First-principles data

formula, system, method, remark, initial-state Zn 2p binding-energy shift caused by the defect (one atom 3.5 Å from the defect's centre) [eV], initial-state Al 2p binding-energy shift caused by the defect (one atom 3.7 Å from the defect's centre) [eV], initial-state O 1s binding-energy shift caused by the defect (one atom 3.8 Å from the defect's centre) [eV], initial-state In 3d binding-energy shift caused by the defect (one atom 3.8 Å from the defect's centre) [eV], initial-state O 1s binding-energy shift caused by the defect (one atom 4.0 Å from the defect's centre) [eV], initial-state Zn 2p binding-energy shift caused by the defect (one atom 4.0 Å from the defect's centre) [eV]
amorphous Al₂O₃/amorphous In₃GaZn₂O₈ heterostructure, "O vacancy with added 2 H (charge +4; 2.0 Å into the amorphous In3GaZn2O8 from the interface; nearest its centre are H at 1.1 Å, O at 1.1 Å and H at 1.3 Å) in a stack", PBEsol on HSE06 geometries, atoms' shifts narrowly missed their lab check; one small model of the interface; includes a wider rearrangement of the stack; the passivant doesn't stay bonded at the defect, 0.76, 0.71, 1.09, 1.29, 0.76, 0.56